Relaxed structures from a DFT study of interstitial O at the Si core of the 90° Shockley partial in SiC (F-43m)

They can include metastable forms and reference structures, such as a clean host or a free molecule. Learned potentials proposed many of the starting structures, and made any amorphous part.

The defect in the dipole's cell (C288OSi288, charge +1, net moment 1 μB), relaxed in r2SCAN:
577
Lattice="15.0888 -15.1411 0.0158 16.9147 15.1411 -0.0209 0 0 12.3218" pbc="T T T"
Si 17.443 -12.279 0.014
C 12.05 -10.414 0.01
C 17.388 -10.394 0.009
Si 13.831 -9.777 0.009
Si 19.139 -9.737 0.008
C 8.442 -7.878 0.015
C 13.821 -7.881 0.007
C 19.133 -7.867 0.006
Si 15.606 -7.253 0.006
Si 20.904 -7.256 0.005
C 15.645 -5.362 0.006
C 20.927 -5.384 0.007
Si 22.699 -4.789 0.023
Si 6.598 -4.692 0.006
Si 12.094 -4.718 0.004
Si 17.433 -4.733 0.004
C 22.752 -2.904 0.024
C 27.841 -2.918 0.007
C 12.206 -2.825 0.006
C 17.541 -2.844 0.001
Si 2.868 -2.197 0.008
Si 14.046 -2.198 0.006
C 2.599 -0.309 0.036
C 14.326 -0.315 0.015
Si 0.793 0.324 0.004
Si 16.116 0.325 -0.003
C 16.29 2.213 0.001
C 27.263 2.158 0.004
C 11.082 2.349 0
Si 18.09 2.846 -0.004
Si 29.037 2.83 -0.007
Si 12.838 2.903 0.004
C 18.158 4.736 0.001
C 23.549 4.685 0.027
C 12.871 4.766 0.007
Si 25.35 5.333 0.003
Si 14.635 5.381 0.003
Si 19.954 5.357 0.004
C 9.339 7.239 -0.001
C 14.636 7.256 0.006
C 19.967 7.256 0.001
Si 11.103 7.851 0.021
Si 16.401 7.889 -0.001
Si 21.756 7.89 0.005
C 11.079 9.712 0.048
C 16.361 9.776 -0.005
C 21.73 9.795 -0.007
Si 12.825 10.355 0.005
Si 18.124 10.41 -0.01
C 18.026 12.299 -0.018
Si 10.947 0.505 0.143
Si 23.544 2.757 0.064
Si 24.521 -2.326 0.169
C 25.054 -0.502 0.604
Si 8.819 0.503 1.181
C 26.585 -0.495 1.314
C 13.045 -12.935 1.545
Si 14.805 -12.293 1.549
C 14.733 -10.404 1.548
C 20.029 -10.368 1.533
Si 16.499 -9.768 1.548
C 11.129 -7.886 1.548
C 16.489 -7.882 1.546
C 21.776 -7.887 1.541
Si 12.929 -7.254 1.548
Si 18.259 -7.248 1.546
C 12.968 -5.353 1.549
C 18.292 -5.368 1.545
C 7.549 -5.291 1.544
Si 20.068 -4.755 1.547
Si 9.369 -4.664 1.512
Si 14.775 -4.731 1.547
C 20.151 -2.871 1.54
C 14.887 -2.838 1.55
C 9.413 -2.731 1.458
Si 11.346 -2.155 1.528
Si 16.705 -2.204 1.541
C 22.174 -0.383 1.488
C 16.953 -0.318 1.529
Si 18.774 0.312 1.5
Si 30.163 0.312 1.509
C 3.258 2.232 1.53
C 13.656 2.22 1.544
C 18.967 2.2 1.529
C 8.453 2.313 1.475
Si 20.8 2.806 1.533
Si 4.98 2.906 1.517
Si 10.205 2.949 1.528
Si 15.435 2.853 1.542
C 15.499 4.738 1.543
C 20.849 4.712 1.542
C 26.241 4.669 1.538
C 10.221 4.794 1.542
Si 6.695 5.4 1.512
Si 11.992 5.383 1.546
Si 17.279 5.371 1.541
C 17.291 7.261 1.54
C 22.667 7.256 1.548
Si 13.748 7.874 1.547
Si 19.071 7.893 1.539
C 13.711 9.749 1.548
C 19.04 9.79 1.534
Si 15.46 10.395 1.535
Si 20.819 10.433 1.532
C 15.366 12.28 1.522
Si 17.103 12.93 1.52
C 16.878 14.821 1.516
Si 11.128 -9.803 1.551
Si 23.545 -7.295 1.552
Si 7.544 -7.229 1.557
C 23.541 -5.449 1.56
Si 25.29 -4.84 1.625
C 3.824 -2.809 1.551
Si 21.926 -2.274 1.554
Si 26.961 -2.33 1.554
Si 5.609 -2.142 1.56
C 5.347 -0.251 1.592
C 11.771 -0.3 1.593
Si 3.478 0.348 1.557
Si 13.519 0.33 1.56
Si 26.265 2.728 1.55
Si 22.655 5.331 1.566
C 11.988 7.242 1.557
C 25.261 -2.997 1.714
C 24.383 2.108 1.655
Si 23.921 0.232 1.868
C 9.1 -0.277 2.914
Si 8.6 -2.108 3.03
C 29.265 -0.337 3.005
Si 21.347 0.268 3.019
Si 27.393 0.264 2.96
Si 7.579 2.947 3.022
C 7.58 4.797 3.048
C 15.71 -12.925 3.086
Si 17.458 -12.283 3.089
C 12.046 -10.421 3.087
C 17.391 -10.401 3.086
Si 13.828 -9.781 3.086
Si 19.145 -9.758 3.082
C 8.441 -7.88 3.095
C 13.821 -7.886 3.086
C 19.13 -7.888 3.084
Si 15.605 -7.255 3.085
Si 20.895 -7.277 3.084
Si 10.236 -7.231 3.085
C 15.647 -5.366 3.085
C 20.904 -5.421 3.087
C 10.257 -5.3 3.074
Si 22.669 -4.848 3.093
Si 12.083 -4.708 3.087
Si 17.433 -4.735 3.084
Si 6.651 -4.637 3.091
C 22.676 -3.022 3.09
C 27.843 -2.906 3.101
C 12.17 -2.807 3.097
C 17.54 -2.848 3.081
C 6.646 -2.665 3.087
Si 2.863 -2.197 3.083
Si 14.033 -2.195 3.09
Si 19.331 -2.224 3.078
C 2.625 -0.305 3.078
C 14.312 -0.31 3.108
C 19.556 -0.336 3.057
Si 0.814 0.325 3.065
Si 10.877 0.349 3.085
Si 16.122 0.325 3.084
C 11.018 2.237 3.064
C 16.291 2.212 3.079
C 21.662 2.157 3.096
C 27.237 2.164 3.063
C 5.826 2.346 3.069
Si 18.095 2.843 3.073
Si 29.024 2.82 3.058
Si 12.796 2.858 3.075
C 12.848 4.735 3.085
C 18.161 4.736 3.078
C 23.546 4.684 3.127
Si 25.35 5.33 3.085
Si 9.342 5.4 3.076
Si 14.621 5.365 3.082
Si 19.959 5.36 3.082
C 9.337 7.249 3.085
C 14.628 7.244 3.085
C 19.977 7.267 3.079
Si 11.106 7.846 3.103
Si 16.396 7.883 3.08
Si 21.771 7.907 3.083
C 11.088 9.697 3.129
C 16.358 9.771 3.075
C 21.761 9.833 3.073
Si 12.824 10.357 3.094
Si 18.121 10.407 3.071
C 18.022 12.298 3.061
Si 14.458 12.916 3.053
Si 6.021 0.498 3.208
Si 23.534 2.758 3.184
Si 24.356 -2.35 3.267
C 23.845 -0.515 3.73
Si 8.12 0.515 4.284
C 22.308 -0.504 4.405
C 26.729 -0.382 4.546
C 13.029 -12.938 4.618
Si 14.796 -12.298 4.621
C 14.728 -10.408 4.626
C 20.027 -10.364 4.632
Si 11.146 -9.781 4.628
Si 16.496 -9.771 4.624
C 11.139 -7.872 4.623
C 16.485 -7.885 4.625
C 21.778 -7.887 4.626
Si 18.256 -7.253 4.623
Si 23.546 -7.287 4.641
Si 7.543 -7.231 4.636
Si 12.934 -7.249 4.625
C 12.973 -5.352 4.622
C 18.287 -5.375 4.625
C 23.543 -5.433 4.646
C 7.548 -5.295 4.632
Si 20.061 -4.769 4.625
Si 9.364 -4.666 4.627
Si 14.778 -4.731 4.624
C 20.138 -2.895 4.622
C 3.804 -2.828 4.619
C 14.891 -2.842 4.623
C 9.403 -2.731 4.63
Si 21.909 -2.331 4.612
Si 26.955 -2.274 4.631
Si 11.302 -2.167 4.649
Si 16.706 -2.205 4.62
Si 5.574 -2.148 4.623
C 16.953 -0.319 4.618
Si 3.41 0.339 4.637
Si 13.47 0.343 4.638
Si 18.754 0.315 4.601
Si 30.136 0.309 4.561
C 3.251 2.231 4.619
C 13.639 2.222 4.622
C 18.955 2.205 4.616
C 8.437 2.32 4.564
Si 15.432 2.85 4.617
Si 20.781 2.82 4.62
Si 26.335 2.807 4.635
Si 4.975 2.913 4.618
Si 10.19 2.904 4.594
C 15.494 4.735 4.622
C 20.841 4.722 4.626
C 26.277 4.713 4.62
C 10.215 4.763 4.613
Si 22.648 5.342 4.648
Si 6.698 5.395 4.601
Si 11.983 5.37 4.625
Si 17.278 5.366 4.619
C 11.985 7.232 4.639
C 17.288 7.256 4.619
C 22.664 7.262 4.629
Si 13.746 7.866 4.627
Si 19.069 7.887 4.619
C 13.712 9.739 4.627
C 19.034 9.782 4.612
Si 15.457 10.394 4.614
Si 20.812 10.422 4.611
C 15.361 12.283 4.599
Si 17.099 12.93 4.596
C 16.865 14.822 4.567
Si 25.299 -4.829 4.684
C 25.275 -2.978 4.739
C 5.175 -0.28 4.674
C 11.595 -0.278 4.678
C 24.555 2.142 4.74
Si 24.986 0.258 4.953
Si 21.519 0.259 6.048
Si 8.33 -2.149 6.119
C 2.558 -0.315 6.15
C 7.881 -0.273 6.064
C 19.641 -0.339 6.102
C 29.353 -0.34 6.121
Si 0.772 0.322 6.142
Si 16.116 0.324 6.147
Si 27.56 0.263 6.079
C 21.693 2.158 6.137
Si 7.591 2.925 6.12
C 7.58 4.778 6.141
C 18.017 12.293 6.141
Si 14.463 12.906 6.14
C 15.693 -12.925 6.162
Si 17.437 -12.277 6.161
C 12.05 -10.414 6.17
C 17.386 -10.393 6.164
Si 13.831 -9.777 6.168
Si 19.137 -9.736 6.159
C 8.442 -7.879 6.176
C 13.821 -7.882 6.167
C 19.133 -7.867 6.163
Si 15.606 -7.253 6.167
Si 20.904 -7.258 6.165
Si 10.241 -7.243 6.164
C 15.645 -5.363 6.167
C 20.927 -5.386 6.169
C 10.273 -5.329 6.152
Si 22.699 -4.79 6.185
Si 6.598 -4.691 6.171
Si 12.093 -4.719 6.163
Si 17.433 -4.734 6.165
C 22.752 -2.905 6.185
C 27.84 -2.92 6.167
C 6.523 -2.789 6.164
C 12.2 -2.824 6.161
C 17.542 -2.845 6.162
Si 2.856 -2.201 6.162
Si 14.044 -2.2 6.161
Si 19.342 -2.222 6.153
C 14.318 -0.315 6.153
Si 6.017 0.381 6.185
Si 10.987 0.499 6.249
C 16.286 2.213 6.157
C 27.262 2.158 6.164
C 5.869 2.265 6.154
C 11.053 2.327 6.157
Si 18.089 2.845 6.154
Si 23.545 2.757 6.225
Si 29.036 2.83 6.151
Si 12.83 2.896 6.161
C 18.156 4.735 6.161
C 23.549 4.684 6.188
C 12.86 4.757 6.167
Si 25.35 5.332 6.164
Si 9.344 5.382 6.154
Si 14.63 5.376 6.164
Si 19.953 5.356 6.164
C 9.339 7.234 6.162
C 14.632 7.251 6.167
C 19.967 7.255 6.162
Si 11.102 7.849 6.181
Si 16.398 7.886 6.16
Si 21.755 7.889 6.166
C 11.078 9.71 6.208
C 16.357 9.771 6.155
C 21.729 9.794 6.156
Si 12.824 10.353 6.166
Si 18.12 10.405 6.151
Si 24.521 -2.326 6.331
C 25.054 -0.502 6.766
C 26.586 -0.495 7.476
C 9.419 -2.744 7.616
C 22.174 -0.383 7.65
Si 8.707 0.486 7.558
C 13.043 -12.935 7.704
Si 14.801 -12.294 7.706
C 14.732 -10.405 7.708
C 20.017 -10.356 7.689
Si 11.128 -9.804 7.712
Si 16.498 -9.768 7.706
C 11.129 -7.885 7.708
C 16.488 -7.883 7.706
C 21.774 -7.891 7.704
Si 12.929 -7.254 7.709
Si 23.544 -7.299 7.714
Si 7.543 -7.231 7.718
Si 18.258 -7.248 7.705
C 23.54 -5.452 7.721
C 12.967 -5.35 7.709
C 18.292 -5.368 7.705
C 7.548 -5.295 7.706
Si 20.067 -4.755 7.708
Si 9.368 -4.673 7.673
Si 14.774 -4.73 7.707
C 20.151 -2.871 7.701
C 3.805 -2.822 7.712
C 14.884 -2.835 7.708
Si 21.926 -2.274 7.715
Si 26.962 -2.331 7.715
Si 11.34 -2.159 7.685
Si 16.704 -2.204 7.7
Si 5.579 -2.144 7.72
C 5.171 -0.264 7.692
C 11.777 -0.292 7.709
C 16.946 -0.317 7.685
Si 3.376 0.341 7.668
Si 13.54 0.344 7.697
Si 18.772 0.312 7.658
Si 30.16 0.312 7.668
C 3.231 2.234 7.681
C 13.659 2.226 7.699
C 18.966 2.2 7.688
C 8.457 2.307 7.664
Si 26.265 2.728 7.711
Si 20.8 2.806 7.693
Si 4.948 2.928 7.668
Si 10.211 2.936 7.708
Si 15.44 2.856 7.699
C 15.498 4.739 7.703
C 20.848 4.711 7.703
C 26.242 4.668 7.699
C 10.219 4.781 7.705
Si 22.655 5.33 7.727
Si 6.69 5.395 7.677
Si 11.989 5.378 7.71
Si 17.279 5.37 7.701
C 11.986 7.238 7.719
C 17.289 7.259 7.701
C 22.667 7.255 7.709
Si 13.745 7.871 7.709
Si 19.069 7.89 7.7
C 13.709 9.746 7.709
C 19.034 9.784 7.694
Si 15.457 10.393 7.696
Si 20.811 10.426 7.694
C 15.363 12.279 7.682
Si 17.098 12.929 7.68
C 16.873 14.822 7.671
Si 25.289 -4.841 7.786
C 24.383 2.108 7.816
C 25.261 -2.999 7.875
Si 23.921 0.232 8.03
C 9.372 -0.348 9.147
Si 27.395 0.264 9.123
C 15.699 -12.925 9.247
Si 17.443 -12.28 9.249
C 12.047 -10.421 9.249
C 17.386 -10.399 9.247
Si 13.829 -9.781 9.248
Si 19.138 -9.753 9.244
C 13.822 -7.886 9.247
C 19.127 -7.885 9.245
Si 15.606 -7.255 9.247
Si 20.892 -7.276 9.245
Si 10.237 -7.233 9.246
C 15.646 -5.364 9.246
C 20.903 -5.419 9.247
C 10.259 -5.304 9.235
Si 12.082 -4.704 9.248
Si 17.433 -4.734 9.245
Si 6.648 -4.634 9.249
C 17.538 -2.847 9.241
C 6.649 -2.663 9.241
Si 2.852 -2.199 9.245
Si 14.033 -2.191 9.25
Si 19.33 -2.224 9.238
Si 8.647 -2.123 9.206
C 2.596 -0.301 9.241
C 19.552 -0.335 9.217
C 29.27 -0.337 9.169
Si 0.795 0.325 9.229
Si 16.119 0.328 9.241
Si 21.345 0.269 9.179
C 11.054 2.243 9.233
C 16.293 2.215 9.238
C 27.238 2.164 9.224
C 5.767 2.368 9.227
Si 18.096 2.843 9.233
Si 29.025 2.82 9.22
Si 7.557 2.922 9.199
Si 12.818 2.868 9.244
C 12.856 4.741 9.247
C 18.162 4.737 9.238
C 7.567 4.778 9.218
Si 25.351 5.329 9.246
Si 9.335 5.388 9.24
Si 14.627 5.369 9.244
Si 19.959 5.36 9.242
C 9.333 7.241 9.245
C 14.63 7.246 9.246
C 19.977 7.266 9.239
Si 16.396 7.884 9.241
Si 21.77 7.906 9.244
C 16.356 9.771 9.236
C 21.759 9.831 9.233
Si 18.119 10.406 9.232
C 18.015 12.296 9.222
Si 14.458 12.915 9.215
C 8.442 -7.881 9.256
Si 22.669 -4.848 9.254
C 22.676 -3.023 9.251
C 27.843 -2.906 9.262
C 12.169 -2.797 9.255
C 14.301 -0.304 9.264
O 7.23 0.195 9.294
Si 11.021 0.358 9.269
Si 5.676 0.532 9.257
C 21.661 2.157 9.257
Si 23.533 2.758 9.345
C 23.546 4.683 9.288
Si 11.104 7.842 9.264
C 11.087 9.694 9.29
Si 12.823 10.356 9.255
Si 24.356 -2.35 9.428
C 23.845 -0.515 9.891
Si 8.355 0.469 10.493
C 22.307 -0.504 10.565
C 26.73 -0.382 10.708
Si 30.14 0.309 10.73
C 8.455 2.297 10.724
C 16.875 14.825 10.744
C 13.03 -12.938 10.782
Si 14.796 -12.298 10.788
C 14.728 -10.408 10.789
C 20.018 -10.353 10.797
Si 11.147 -9.781 10.79
Si 16.496 -9.771 10.789
C 11.139 -7.873 10.785
C 16.485 -7.886 10.788
C 21.775 -7.884 10.786
Si 18.255 -7.252 10.786
Si 23.544 -7.287 10.801
Si 7.543 -7.231 10.796
Si 12.934 -7.248 10.786
C 18.286 -5.375 10.786
C 23.543 -5.434 10.806
C 7.549 -5.296 10.791
C 12.972 -5.349 10.783
Si 20.061 -4.768 10.785
Si 25.299 -4.829 10.845
Si 9.369 -4.675 10.792
Si 14.777 -4.729 10.785
C 20.137 -2.895 10.782
C 3.804 -2.825 10.778
C 14.889 -2.838 10.784
C 9.419 -2.749 10.804
Si 21.908 -2.33 10.772
Si 26.956 -2.274 10.792
Si 11.318 -2.15 10.819
Si 16.704 -2.203 10.782
Si 5.573 -2.139 10.771
C 5.139 -0.262 10.823
C 16.945 -0.317 10.78
Si 3.374 0.342 10.817
Si 13.486 0.344 10.827
Si 18.75 0.316 10.762
C 3.232 2.235 10.784
C 13.657 2.226 10.788
C 18.954 2.206 10.778
Si 20.78 2.821 10.781
Si 26.336 2.807 10.797
Si 4.951 2.929 10.79
Si 10.215 2.908 10.766
Si 15.44 2.853 10.782
C 15.5 4.738 10.783
C 20.841 4.722 10.787
C 26.277 4.713 10.782
C 10.218 4.765 10.773
Si 22.648 5.342 10.809
Si 6.691 5.399 10.764
Si 11.989 5.373 10.79
Si 17.281 5.368 10.78
C 11.986 7.235 10.8
C 17.29 7.258 10.78
C 22.664 7.262 10.79
Si 13.747 7.868 10.788
Si 19.07 7.888 10.779
C 13.713 9.741 10.788
C 19.035 9.783 10.772
Si 15.458 10.396 10.776
Si 20.812 10.424 10.771
C 15.363 12.285 10.761
Si 17.101 12.932 10.761
C 25.276 -2.978 10.9
C 11.66 -0.267 10.883
C 24.556 2.142 10.901
Si 24.986 0.258 11.114
C 7.835 -0.286 12.125
Si 21.518 0.259 12.208
Si 27.561 0.263 12.242
C 15.698 -12.925 12.331
Si 10.241 -7.243 12.328
C 10.275 -5.331 12.318
C 6.522 -2.794 12.32
Si 8.324 -2.152 12.265
Si 19.341 -2.221 12.314
C 19.639 -0.338 12.263
C 29.354 -0.34 12.286
Si 6.049 0.38 12.31
C 21.692 2.158 12.298
C 5.872 2.267 12.299
Si 7.592 2.93 12.273
C 7.58 4.783 12.293
Si 9.345 5.387 12.313
Si 14.465 12.907 12.303
